Simulation summary

orthorhombic MoTi₃Si₄ (Pmmm), Vac(Mo)[0], 32-atom cell, from the pure elements; HSE (remark: doubtful: it includes the strain energy of another functional's geometry); formation enthalpy 1.43 eV
monoclinic Zn₅Hg₃S₄Te₄ (Pm), Vac(Hg)[0] (next to 4 S), 32-atom cell, from the pure elements; SevenNet-0+D3(BJ) (machine-learned potential); formation enthalpy 1.18 eV